Calculated properties

According to HSE06 on r2SCAN+rVV10 geometries, a polar o-phase (Pca21) HfO2 (110) film with 7 layers of metal ions and vacuum on both sides (polar axis c, bare) (remark: not checked against measurements; the k-mesh can miss a band edge) has an electron affinity (E_vac − bulk EC), higher-E_vac face of 0.88 eV and an electron affinity E_vac − EC (bulk EC, lower of the two faces' vacuum levels) of 0.75 eV.
According to hybrid DFT (HSE06), an As dangling bond (backed by one Al, one Ga and one In) with added H near the interface of Al2O3 on As-terminated In0.5Ga0.5As(001) (1.1 Å into the In0.5Ga0.5As from interface 1, the upper As-terminated (001) face of In0.5Ga0.5As against Al2O3) (remark: one site in one model) has a net spin moment, q = 0 of 0.00 μB.
At the PBEsol + Landauer transport level, a stack of C11b MoSi2(110) (bottom), 7 atomic layers of Ti-terminated rocksalt TiN(111) (middle) and C11b MoSi2(110) (top) (listed from the bottom up, matched at 3:7:3 surface cells, strained by up to 0.8%, each crystal's close-packed rows turned from the last one's by 19° then 19°) (remark: the same calculation in r2SCAN missed its lab check on sharp joins of pure metals; an idealized interface; sensitive to the cell, as the crystal has few channels) shows a resistance–area product (RA) of 9.87 fΩ m², an electron reflection coefficient R (mean) of 53.9 % and an area-normalised Landauer conductance, G/A of 0.05468 ×10¹⁵ S/m².
At the harmonic transition-state theory on RPBE//rev-vdW-DF2 level, the reaction Rh(EtCp)(chd)* → Rh(cyclo[CH2CHCHCHCHCH])(EtCp)* + H* on Rh(211) (chd: 1,3-cyclohexadiene) (remark: further bonds break past the saddle) shows a base-10 logarithm of the forward reaction rate constant in s⁻¹ at 200 °C of 8.0, a base-10 logarithm of the forward reaction rate constant in s⁻¹ at 300 °C of 8.9, a base-10 logarithm of the forward reaction rate constant in s⁻¹ at 400 °C of 9.6 and a log10 of the reaction probability per gas-surface collision at 300 °C of -5.2.
At the r2SCAN-D4/SMD//B3LYP-D4 with no outer waters and a literature proton hydration energy level, the aqueous half-reaction [Fe(NH3)5(H2O)]³⁺ + e⁻ ⇌ [Fe(NH3)5(H2O)]²⁺ (remark: the same calculation in ωB97M-V/SMD missed its lab check; the method's mean absolute error on like measurements is 0.26 V) shows a standard-state reduction potential referenced to SHE of 0.48 V.
According to DFT (r2SCAN), cubic MgO (space group Fm-3m) (in shear on (111) along [-1-12], other stresses relaxed) (remark: past the first instability in r2SCAN) has a volume strain εV under 17.5% applied shear strain of 3.6 %, a volume strain εV under 21% applied shear strain of 5.0 %, a volume strain εV under 24.5% applied shear strain of 6.6 %, a volume strain εV under 28% applied shear strain of 8.2 %, a volume strain εV under 31.5% applied shear strain of 10.0 % and a volume strain εV under 35% applied shear strain of 11.9 %.
According to optB88-vdW//rev-vdW-DF2, dissociation of cyclo[CH2CH2CH2CH2CH]* into cyclo[CH2CH2CH2CHCH]* and H* on the Ni-terminated (100) slab of δ-Ni2Si (b < a < c) (remark: the same calculation in rev-vdW-DF2 missed its lab check) has a forward barrier Ea,fwd, referenced to the adsorbed reactant of 0.10 eV.
At the HSE06 on r2SCAN geometries level, In-site-doped In2O3 (Ia-3) with [Nb]/([Nb] + [In]) = 3.12% (9.5×10²⁰ cm⁻³) (periodic array of neutral dopants, site beside 6 O, at the undoped r2SCAN lattice, site symmetry 2, no spin-orbit coupling) (remark: not checked against measurements; another form is close in energy, and other methods may prefer it; its carriers just fill a band of the ordered array, and might be free in a random alloy) shows a mean energy of the third-lowest Nb d level in the conduction band (above the valence band edge) of 5.45 eV, a bottom of the third-lowest Nb d level in the conduction band (above the valence band edge) of 5.44 eV, a top of the third-lowest Nb d level in the conduction band (above the valence band edge) of 5.46 eV, a filling of the third-lowest Nb d level in the conduction band of 0.0 % and a share on Nb of the third-lowest Nb d level in the conduction band of 49 %.
According to r2SCAN+rVV10, the reaction GeH3SiH3(g) → GeH2SiH3* + H* (dissociative adsorption) at two bonded surface atoms (bare Si and bare Si) on otherwise passivated Si(110):H surface (1.25 nm² cell) has an outward dipole moment of the cell at the transition state relative to the unreacted surface of 0.39 e Å, a Hirshfeld charge Q_Hirsh (reacting Ge, TS) of 0.27 e, a Hirshfeld charge Q_Hirsh (reacting H, TS) of -0.06 e and a change in the cell's outward dipole (with the products adsorbed, from the surface before the step) of 0.04 e Å.
At the r2SCAN+rVV10 level, the etch step (*N)2(*NH)Si(SH) + H2O(g) → (*N)2(*NH)Si(OH) + H2S(g) (H2O replacing SH) on NH2/NH-terminated β-Si3N4(0001) (6.0 NH2/nm², 6.0 NH/nm²) (1.50 nm² cell) shows a ZPE correction to Ea (adsorbed state → TS) of -0.03 eV, a zero-point energy correction to the TS energy with respect to the isolated reactants of 0.04 eV, a change in zero-point energy upon adsorption, before reaction of 0.07 eV and a vibrational zero-point energy of the separated products relative to that of the separated reactants of -0.03 eV.
At the r2SCAN+rVV10 level, initially bare anatase TiO2(101), after replacing 3.4 O per nm² by 2 F each (1.16 nm² cell) shows a vacuum level shift relative to the unmodified surface, referenced to the electrostatic potential deep in the slab of 1.35 eV.
At the HSE06-D3(BJ)//r2SCAN+rVV10 level, the reaction Sn* + 4 F* → Sn vacancy + SnF4(g) at a top Sn atom (originally bonded to 5 O and 1 F) on fluorinated rutile SnO2(110), with 9.3 F per nm² (1.29 nm² cell) (remark: not checked against measurements; sensitive to the slab's thickness) shows an energy required for desorption of the etch product of 5.73 eV.
According to DFT (PBEsol), perovskite SrTiO3 with 1 substitutional Mg_Ti and 1 V_O in 4 formula units (lowest arrangement found, stress-free, space group Pm, pseudocubic axes a ≤ b ≤ c) (remark: not checked against measurements) has a lattice constant a of 3.889 angstrom, a unit cell parameter b of 3.913 angstrom, a c lattice parameter of 3.941 angstrom, a cell volume divided by the number of formula units of 59.96 Å³, an average cation–anion–cation bond angle between linked octahedra of 167.7 ° and a largest deviation of α, β or γ from 90° of 0.4 °.
At the optB88-vdW//rev-vdW-DF2 level, the reaction 2 IrCp(CO)2(g) + 11 AlH3(N(CH3)3)(g) → Ir2Al9(s) + 2 AlCp(g) + 11 N(CH3)3(g) + 4 CO(g) + 33/2 H2(g) (remark: this method missed its lab check, putting depositions too far uphill) shows an electronic reaction energy ΔEr of -0.17 eV, a ΔrG at 200 °C, pi = 1 bar for every gas of -13.04 eV, a ΔrG at 300 °C, pi = 1 bar for every gas of -15.52 eV and a ΔrG at 400 °C, pi = 1 bar for every gas of -18.01 eV.
According to B2GP-PLYP-D3(BJ)//ωB97X-D3(BJ), gaseous NiS (name: nickel monosulfide) (remark: not checked against measurements; a ground state's spin is unsure; spin-contaminated; an electronic state is unsure) has an EA_ad of 1.00 eV.
At the transition-state theory on r2SCAN-D4//PBE0-D3(BJ) level, the gas-phase reaction Ti(NEtMe)4 + NH3 → Ti(NH2)(NEtMe)3 + HNEtMe (remark: not checked against measurements; the barrier from the reactants' complex may be much higher) shows a log10(k_obs/s⁻¹) under pseudo-first-order conditions, 100 Pa co-reactant, 200 °C of -4.1, a log10(k_obs/s⁻¹) under pseudo-first-order conditions, 100 Pa co-reactant, 300 °C of -3.2 and a log10(k_obs/s⁻¹) under pseudo-first-order conditions, 100 Pa co-reactant, 400 °C of -2.4.
According to HSE06-D3//r2SCAN+rVV10, AlMe2Cl adsorbed on fluorinated α-Al2O3(0001), with 15.3 bridging F per nm² (coverage 0.73 per nm², intact) (remark: not checked against measurements) has an adsorption energy with respect to 1/2 (AlMe2Cl)2(g) of 0.19 eV.
At the B2GP-PLYP-D3(BJ)//ωB97X-D3(BJ) level, dissociative ionization of gaseous Ir(CO)3(NO) by electron impact to give Ir(CO)2(NO) + CO⁺ + 2 e⁻ (remark: not checked against measurements) shows a thermodynamic threshold energy at 0 K of 15.77 eV.
At the RPBE level, a supported Ti_5 cluster on bare TiC(100) (lowest form found, unreacted with the surface) (remark: the same calculation in r2SCAN+rVV10 missed its lab check; rests on an intact structure that is metastable against reacting with the surface; the program warned about an electronic state) shows an energy gain per atom on clustering of isolated adatoms (positive if clustering is favorable) of 0.52 eV, a dissociation energy for loss of one atom as an isolated adatom of 0.68 eV, an energy per atom above the bulk-metal reference of 0.72 eV, a binding energy per atom relative to free atoms (positive = bound) of 4.09 eV and a dissociation energy into adsorbed 3-atom and 2-atom clusters of 0.80 eV.
According to PBE0-D3(BJ)//ωB97X-D3(BJ), gaseous Ir(C2H4)2 (name: bis(ethylene)iridium) (remark: not checked against measurements; includes a large, rough spin-orbit shift) has a vertical first electron affinity of 0.70 eV.
At the HSE06 ΔSCF on r2SCAN geometries level, the O atom (of those within 4 Å) whose 1s level changes most at an O vacancy (charge +2) in amorphous 1:1:4 indium-gallium-zinc oxide (remark: not checked against measurements; a learned potential made the glass; some sites include a lasting rearrangement of the glass) shows a 1σ of the O 1s CLS (N = 16 sites) of 0.47 eV.
At the DFT (r2SCAN) level, AlN (space group P63mc) (wurtzite structure, under a constant hydrostatic pressure of 8 GPa, in tension along [0001], other stresses relaxed, stress and strain counted from the hydrostatic state) (remark: on a coarse k-mesh that may miss the band edges) shows an Eg at the highest stress reached with r2SCAN of 3.02 eV.
At the rev-vdW-DF2//r2SCAN+rVV10 level, the reaction MoO2Cl2 → MoO2Cl* + Cl* at a full inhibitor layer of butanal (bound by butanal → C4H7O* + ½ H2; 3.8 per nm²), less one molecule per cell, on bare Ru(0001) (1.57 nm² cell) (remark: not checked against measurements; the inhibitors move aside, over an unknown barrier) shows a ΔEr for forming the adsorbed products from the non-interacting reactants of -2.53 eV.
At the rev-vdW-DF2 level, SiH2Cl on Si-terminated NiSi2(111) (remark: this method missed its lab check) shows a formation energy referenced to gas-phase SiH4, HCl and H2 of -1.52 eV.